First-principles data

vdW-DF-cx predicts that CaAg2In [P4/mmm] (remark: doubtful) has an average Fermi velocity of 7.544 10⁵ m/s.

PBEsol gives CrB-type ScGa an average Fermi velocity of 3.122 10⁵ m/s.